First-principles data

crystal  space group  theory  net magnetization [μ_B/atom]
LiBa4AgRe2N8  Pm  r2SCAN  0.00
AlW$_2$Si$_3$  No. 99  r2SCAN  0.00